Simulation summary

r²SCAN run on AgLaO6SrTe (space group F-43m) finished: formation enthalpy = -1.98 eV/atom
r²SCAN run on NiGe (nickel monogermanide) (space group P2_13) (remark: doubtful: it includes the strain energy of another functional's geometry) finished: formation enthalpy = -0.10 eV/atom
r²SCAN run on indium gallium aluminum phosphide (InGaAlP3) (space group Cm) finished: formation enthalpy = -0.53 eV/atom
LDA run on Ge2Sc2Te5 (space group P-3m1) finished: formation enthalpy = -0.71 eV/atom
AM05 run on intermetallic ScWPt2 (space group Amm2) (remark: doubtful: it includes the strain energy of another functional's geometry) finished: formation enthalpy = -0.56 eV/atom
PET-OMat-S (machine-learned potential) run on NaLiBa2P2 (space group P-62m) finished: formation enthalpy = -0.82 eV/atom
PBEsol run on MnS (space group P63/mmc) finished: formation enthalpy = -0.62 eV/atom [experiment: MnS (cubic): formation enthalpy -214.2 kJ/mol (298 K)]
MACE-MPA-0 (machine-learned potential) run on intermetallic TaNb3 (space group Pm-3n) finished: formation enthalpy = 0.02 eV/atom